First-principles data

compound  symmetry  system  method  remark  result
amorphous Si<sub>44</sub>N<sub>62</sub>H<sub>26</sub> (a model of SiN:H at 20 at.% H concentration)  -  one HF molecule, energetically preferred site in one glass model, centered 2.15 Å from the nearest atom of the unperturbed network, closest approach H–N at 1.58 Å  PBE0-D3(BJ) on r²SCAN+rVV10 geometries  not checked against measurements; the glass is a bond-switching model; for the intact gas, which may also react with the glass  incorporation energy relative to the isolated gas species (negative if bound) -0.85 eV
TaSi2  P6222  interstitial Ru  PBEsol on r²SCAN geometries  not checked against measurements  impurity formation energy of Ru with μ_Ru = E<sub>bulk</sub>(Ru) 2.85 eV
densified non-crystalline SiO<sub>2</sub>  -  one Ar atom, energetically preferred site in one glass model, centered 2.43 Å from the nearest atom of the unperturbed network, closest approach Ar–O at 2.75 Å  r²SCAN+rVV10  not checked against measurements; the glass is a bond-switching model  incorporation energy relative to the isolated gas species (negative if bound) 0.26 eV; zero-point energy (ZPE) contribution to the energy of solution 0.02 eV
TaC  Fm-3m  Co on C's site, rich limits set by the pure elements or spontaneous vacancies, ignoring other compounds  optB86b-vdW on r²SCAN geometries  not checked against measurements  solution energy of Co under Ta-rich conditions, relative to bulk Co 2.19 eV; solution energy of Co under C-rich conditions, relative to bulk Co 2.79 eV